Task: estimate the PET-MAD-S 1.6 (machine-learned potential) result for In3Al3P5Bi (P3m1).
Answer: E_f -0.39 eV per atom

Task: estimate the SevenNet-0 (machine-learned potential) result for CaCdAsH (P63mc).
Answer: E_f -0.58 eV per atom

Task: estimate the r²SCAN result for ordered Mg0.25Hg0.75Se0.25Te0.75 (R3m) (+1.6% biaxial strain in the (0001) plane) (remark: without LO-TO splitting).
Answer: top zone-centre optical mode 252 cm-1

Task: estimate the vdW-DF-cx result for SnBr2 (C2/m) (remark: without LO-TO splitting).
Answer: top zone-centre optical mode 156 cm-1

Task: estimate the DSH result for LiCuGa2Se4 (I-42m) (+1% uniaxial strain along [100], other dimensions held).
Answer: computed smallest direct gap 2.092 eV

Task: estimate the DFT-LDA result for HfSe (P63/mmc).
Answer: atomic volume 18.2 Å³/atom

Q: What does vdW-DF3-opt2 give for LaYO3 (P63/mmc)?
A: The atomic volume is 16.6 Å³/atom.

Task: estimate the MACE-MPA-0 (machine-learned potential) result for Sc2MnAuC (P4/mmm) (at 4 GPa) (remark: not the ground state; without LO-TO splitting).
Answer: top zone-centre optical mode 600 cm-1

Task: estimate the r2SCAN+D3(BJ) result for AgCd2AlSe4 (I-42m).
Answer: atomic volume 26.3 Å³/atom

Q: What does HSE give for CsLuGaF7 (Amm2)?
A: The computed band-gap energy is 6.92 eV.

Q: What does GW (G0W0@HSE06) give for BaB2SiS6 (P1)?
A: The computed smallest direct gap is 4.512 eV.

Q: What does r²SCAN give for orthorhombic ZnGeN2 (Pna21)?
A: The static dielectric constant ε0 is 10.0.